When ScPt2Zn3 (P6/mmm) is calculated with r2SCAN meta-GGA, the mean Bader charge (Sc) is 1.67 e, the mean Bader charge (Pt) is -1.17 e and the mean Bader charge (Zn) is 0.22 e.
When orthorhombic YFe6In6 (Immm) is calculated with r2SCAN meta-GGA, the mean Bader charge (Y) is 1.57 e, the mean Bader charge (Fe) is -0.07 e and the mean Bader charge (In) is -0.19 e.
When Ta3P6TeO24 (R3) is calculated with r2SCAN meta-GGA, the mean Bader charge (Ta) is 3.05 e, the mean Bader charge (P) is 3.91 e, the mean Bader charge (Te) is 2.69 e and the mean Bader charge (O) is -1.47 e.
When monoclinic C2H3N (P2_1/c) is calculated with r²SCAN+rVV10, the mean Bader charge (C) is 0.50 e, the mean Bader charge (H) is 0.11 e and the mean Bader charge (N) is -1.35 e.
When CaAgF5 (P-1) is calculated with r2SCAN meta-GGA, the mean Bader charge (Ag) is 1.54 e, the mean Bader charge (Ca) is 1.70 e and the mean Bader charge (F) is -0.65 e.
When orthorhombic CaIr2Al3 (Cmcm) is calculated with r2SCAN meta-GGA, the mean Bader charge (Ca) is 1.40 e, the mean Bader charge (Ir) is -3.27 e and the mean Bader charge (Al) is 1.71 e.
We ran r2SCAN meta-GGA on SrCuAgGe2 (I-4m2) and found that its mean Bader charge (Sr) is 1.39 e, its mean Bader charge (Cu) is -0.09 e, its mean Bader charge (Ag) is -0.32 e and its mean Bader charge (Ge) is -0.49 e.
When LaRhGeO (P4/nmm) is calculated with r2SCAN meta-GGA, the mean Bader charge (La) is 2.00 e, the mean Bader charge (Rh) is -0.56 e, the mean Bader charge (Ge) is -0.09 e and the mean Bader charge (O) is -1.35 e.
We ran r2SCAN meta-GGA on orthorhombic Sc8Fe2Zn (Imm2) and found that its mean Bader charge (Sc) is 1.16 e, its mean Bader charge (Fe) is -3.30 e and its mean Bader charge (Zn) is -2.72 e.
We ran r2SCAN meta-GGA on rhombohedral Ca3Rh8In (R3m) and found that its mean Bader charge (Ca) is 1.34 e, its mean Bader charge (Rh) is -0.58 e and its mean Bader charge (In) is 0.62 e.
When hexagonal Sc5Pd3 (P6_3/mcm) is calculated with r2SCAN meta-GGA, the mean Bader charge (Sc) is 1.36 e and the mean Bader charge (Pd) is -2.18 e.
We ran r²SCAN+U on monoclinic Cs2LaNp3O12 (C2/m) and found that its mean Bader charge (Cs) is 0.93 e, its mean Bader charge (La) is 2.25 e, its mean Bader charge (Np) is 2.90 e and its mean Bader charge (O) is -1.07 e.
We ran r2SCAN meta-GGA on monoclinic W2Ga2Al7 (C2/m) and found that its mean Bader charge (W) is -3.07 e, its mean Bader charge (Ga) is -1.30 e and its mean Bader charge (Al) is 1.25 e.
When orthorhombic ZrVCo (Amm2) is calculated with r2SCAN meta-GGA, the mean Bader charge (Zr) is 1.23 e, the mean Bader charge (V) is 0.02 e and the mean Bader charge (Co) is -1.25 e.
We ran r2SCAN meta-GGA on MgCdS2 (P-4m2) and found that its mean Bader charge (Mg) is 1.68 e, its mean Bader charge (Cd) is 0.93 e and its mean Bader charge (S) is -1.30 e.
We ran r2SCAN meta-GGA on monoclinic SrRu3O9 (P2_1/m) and found that its mean Bader charge (Sr) is 1.66 e, its mean Bader charge (Ru) is 2.20 e and its mean Bader charge (O) is -0.92 e.
When Mg2Zr3TiC2 (P3m1) is calculated with r2SCAN meta-GGA, the mean Bader charge (Mg) is 0.61 e, the mean Bader charge (Zr) is 0.99 e, the mean Bader charge (Ti) is 0.81 e and the mean Bader charge (C) is -2.49 e.
We ran r2SCAN meta-GGA on CaLa5Pt6 (Immm) and found that its mean Bader charge (Ca) is 1.38 e, its mean Bader charge (La) is 1.53 e and its mean Bader charge (Pt) is -1.51 e.
When orthorhombic Mg14FeGa (Amm2) is calculated with r2SCAN meta-GGA, the mean Bader charge (Fe) is -3.44 e and the mean Bader charge (Ga) is -2.75 e.
When hexagonal Y3IrPt2In3 (P-62m) is calculated with r2SCAN meta-GGA, the mean Bader charge (Y) is 1.74 e, the mean Bader charge (Ir) is -1.72 e, the mean Bader charge (Pt) is -1.91 e and the mean Bader charge (In) is 0.11 e.
When RhPtP (F-43m) is calculated with r2SCAN meta-GGA, the mean Bader charge (Rh) is 0.07 e, the mean Bader charge (Pt) is -0.28 e and the mean Bader charge (P) is 0.21 e.
When Ca2Sc3Ge4 (Pnma) is calculated with r2SCAN meta-GGA, the mean Bader charge (Ca) is 1.35 e, the mean Bader charge (Sc) is 1.50 e and the mean Bader charge (Ge) is -1.80 e.
When orthorhombic Ba7Ga4Sb9 (Pmmn) is calculated with r²SCAN+rVV10, the mean Bader charge (Ba) is 1.32 e, the mean Bader charge (Ga) is 0.19 e and the mean Bader charge (Sb) is -1.11 e.
We ran r2SCAN meta-GGA on orthorhombic HfTaCr (Imma) and found that its mean Bader charge (Hf) is 1.18 e, its mean Bader charge (Ta) is -0.67 e and its mean Bader charge (Cr) is -0.51 e.